DFT results

Calculations on Zr₃GeO₈ (I-42m, No. 121) (-1% biaxial strain in the (110) plane) with HSE yield a calculated smallest valence-to-conduction band gap at the same k-point of 5.878 eV.

With GW (G₀W₀@r²SCAN), we obtain for ordered RbNa₀.₅Li₀.₅Se (P-4m2, No. 115) (on the lattice of Cs2NaLiSe2) a calculated smallest valence-to-conduction band gap at the same k-point of 3.816 eV.